Computed values

* In2AlSb3 [P3m1], +1% uniaxial strain along [11-20]: LAK total energy per atom referenced to zero strain 0.722 meV/atom, uniaxial stress σ (positive in tension) 0.688 GPa
* ordered RbBr0.75Cl0.25 [Im-3m]: DFT-PBEsol crystallographic density D_x 3.910 g/cm³, average nearest-neighbor distance 3.491 Å, length of lattice vector a 8.063 Å, ⟨d_NN⟩ (Rb site, 8-fold coordination) 3.491 Å
* ordered MoSSe0.5Te0.5 [P3m1], +2% uniaxial strain along [0001]: PBE+D3(BJ) minimum optical phonon frequency ω_min at the Γ point (imaginary modes negative) 28.89 cm⁻¹
* Au5Ga [R32], +2% biaxial strain in the (11-20) plane, other dimensions held: DFT-PBEsol density of states within about 0.2 eV of the Fermi energy 0.333 states/eV per atom, avg. in-plane stress (+ = tension) 5.653 GPa
* MoN2Ru [P-3m1]: revPBE (remark: without LO-TO splitting) highest Γ-point phonon frequency 513 cm⁻¹
* SnGeSe2 [Pmc21], -1.5% uniaxial strain along [100]: DFT (LDA) volume 23 Å3/atom
* Al2CoTi [P4/mmm]: PET-OMat-S (machine-learned potential) bulk elastic modulus 129 GPa
* rock-salt molybdenum mononitride: DFT-PBEsol crystallographic density D_x 9.246 g/cm³, average nearest-neighbor distance 2.145 Å, length of lattice vector a 4.291 Å, minimum distance from Mo to any other atom 2.145 Å; vs measured: MoN (B1, Fm-3m): a = 4.24 Å (film, after annealing at 6 GPa and 1200 C, minority phase, X-ray diffraction); MoN (hexagonal): density 9.18 g/cm³ (theoretical (full) density)
* AlAs2In2P [I-4m2]: DFT (LDA) elastic stiffness constant C13 52.64 GPa, elastic stiffness constant C33 97.31 GPa, elastic stiffness constant C44 45.19 GPa, Hill-averaged Poisson ratio 0.283, theoretical Vickers hardness (H_v, empirical model) 5.210 GPa, longitudinal acoustic velocity (polycrystalline average) 4.835 km s⁻¹
* AlB2N3 [Amm2]: PBE0@PBE calculated band-gap energy 5.2 eV
* gadolinia [P-3m1], on the lattice of La2O3: PBEsol0 magnetic moment 2.8 μB/atom
* L21 MnRh2Sn: LAK magnetic moment 1.3 μB/atom; vs measured: saturation moment per atom 0.775 μB (L21, spontaneous magnetisation at 4.2 or 5 K)
* ZrTiSiGe [Pm]: MACE-MPA-0 (machine-learned potential) (remark: without LO-TO splitting) highest Γ-point phonon frequency 331 cm⁻¹
* Co2Ni2Pt [R-3m]: r²SCAN+rVV10 magnetic moment 1.1 μB/atom
* Al2AsGaSb2 [P3m1], +3% biaxial strain in the (10-10) plane: DFT-PBE total energy per atom referenced to zero strain 14.82 meV/atom, avg. in-plane stress (+ = tension) 2.851 GPa
* Cd3SeTe2 [P3m1]: DFT-PBEsol length of lattice vector a 4.496 Å, c 22.05 Å, crystallographic density D_x 5.776 g/cm³, average nearest-neighbor distance 2.732 Å
* niobium(V) oxide [P2/m]: DFT-PBEsol E − E(Cmmm) -0.32 meV/atom
* AlKNb2O6 [P4/mmm]: DFT-PBE minimum optical phonon frequency ω_min at the Γ point (imaginary modes negative) -180.2 cm⁻¹
* zircon-type lanthanum phosphate: PET-OMAD-S (machine-learned potential) minimum optical phonon frequency ω_min at the Γ point (imaginary modes negative) 70.21 cm⁻¹
* AuTe2Y [R3m]: DFT-PBE (remark: doubtful) density of states within about 0.2 eV of the Fermi energy 0.274 states/eV per atom
* 14H-SiC [P3m1], +1% biaxial strain in the (0001) plane: Tersoff (force field) total energy per atom referenced to zero strain 3.713 meV/atom, avg. in-plane stress (+ = tension) 5.809 GPa
* FeB-type TiSi [Pnma], +2% uniaxial strain along [010]: DFT-PBE calculated band-gap energy 0.0 eV; vs measured: unstrained TiSi (Pnma): band gap 0 eV (metallic, no gap)
* C2HfSi [P63mc], +1.6% biaxial strain in the (0001) plane: HSE06@PBE calculated band-gap energy 2.0 eV
* B1 lead(II) sulfide: r²SCAN+rVV10 Voigt–Reuss–Hill shear modulus 34.07 GPa, Young's modulus E in the Hill approximation 86.64 GPa, elastic stiffness constant C11 155.6 GPa, elastic stiffness constant C12 17.07 GPa, elastic stiffness constant C44 20.28 GPa; vs measured: shear modulus 33 GPa (cubic, polycrystal, 293 K), Young's modulus 71.5 GPa (galena), C11 124 GPa, C12 28.9 GPa (galena, 298 K), C44 25 GPa (single crystal)
* N6Nb5Ti [R32]: PET-MAD-S 1.6 (machine-learned potential) (remark: without LO-TO splitting) highest Γ-point phonon frequency 685 cm⁻¹
* AsMg2RbSe [I-4m2], -1.5% biaxial strain in the (001) plane, other dimensions held: PBEsol+D3 (remark: without LO-TO splitting) highest Γ-point phonon frequency 332 cm⁻¹
* GaInN2 [Cm]: DFT-PBE formation energy per atom -0.1 eV/atom
* FeRu [P4/nmm]: PET-OMat-S (machine-learned potential) formation energy per atom 0.1 eV/atom
* CHf2N2V [Imm2]: DFT-r2SCAN (remark: not the ground state; doubtful) length of lattice vector a 3.139 Å, b 4.457 Å, c 9.397 Å, crystallographic density D_x 11.32 g/cm³, average nearest-neighbor distance 2.169 Å, smallest first-neighbour distance of hafnium 2.188 Å
* FeO3Rb3 [C2/m]: PBE+U magnetic moment 0.0 μB/atom
* ordered Al0.75Ga0.25Sb0.5As0.5 [Fmm2]: GW (G0W0 from PBEsol) calculated band-gap energy 1.0 eV
* cristobalite-like germanium diselenide [I-42d], -2.4% uniaxial strain along [100], other dimensions held: DFT-PBEsol conduction-band effective mass 0.48 m₀